DFT-LDA predicts that Al2Se5 (C2/m) (-2% uniaxial strain along [010]) (remark: without LO-TO splitting) has a highest zone-center phonon frequency of 452 cm-1.
PET-OMat-S (machine-learned potential) gives SrIrZn₂ (No. 160) (remark: without LO-TO splitting) a highest zone-center phonon frequency of 215 cm-1.
GGA-PBEsol predicts that SrAg2PbS4 (I-42m) (+0.75% uniaxial strain along [100]) (remark: without LO-TO splitting) has a highest zone-center phonon frequency of 315 cm-1.
MACE-MPA-0 (machine-learned potential) predicts that MgMn₂Zn₄O₇ (No. 160) (remark: not the ground state; without LO-TO splitting) has a highest zone-center phonon frequency of 517 cm-1.